{"compound": "TiAuZnGa", "space_group": "Pmmm", "system": "neutral zinc-on-gallium antisite (Zn_Ga), 32 atoms per supercell, pure elements as reference", "method": "PET-OMAD-S (machine-learned potential)", "ΔEf [eV]": 0.49}
{"compound": "TiMo6Al", "space_group": "C2/m", "system": "neutral vacant molybdenum site (Va_Mo) (next to 2 Al, 4 Mo and 2 Ti), 24 atoms per supercell, pure elements as reference", "method": "r²SCAN", "ΔEf [eV]": 2.88}
{"compound": "Ir3B2", "space_group": "Fdd2", "system": "neutral N interstitial, 30-atom cell, B-rich", "method": "r2SCAN+SOC", "remark": "doubtful: it includes the strain energy of another functional's geometry", "ΔEf [eV]": 3.19}
{"compound": "K2NaInBr4", "space_group": "P2/m", "system": "neutral vacant sodium site (Va_Na), 32 atoms per supercell, pure elements as reference", "method": "LDA", "remark": "doubtful: it includes the strain energy of another functional's geometry", "ΔEf [eV]": 3.25}
{"compound": "Cd7SnS2Se6", "space_group": "P1", "system": "neutral vacant cadmium site (Va_Cd) (site 5 of 7), 32 atoms per supercell, pure elements as reference", "method": "r2SCAN+D3(BJ)-ATM", "remark": "doubtful: it includes the strain energy of another functional's geometry", "ΔEf [eV]": 1.58}
{"compound": "Sc4SiTe3", "space_group": "P2/c", "system": "neutral vacant silicon site (Va_Si), 32 atoms per supercell, pure elements as reference", "method": "PBEsol", "ΔEf [eV]": 3.03}
{"compound": "Ga2Al4N3P3", "space_group": "P3m1", "system": "neutral copper in an interstitial position (Cu_i), 48 atoms per supercell, pure elements as reference", "method": "PBEsol+D3(BJ)", "remark": "doubtful: it includes the strain energy of another functional's geometry", "ΔEf [eV]": 1.64}
{"compound": "Na2MnSnBr6", "space_group": "R3", "system": "neutral Na-on-Sn antisite, 40-atom cell, from the pure elements", "method": "HSE06", "remark": "doubtful: it includes the strain energy of another functional's geometry", "ΔEf [eV]": -0.91}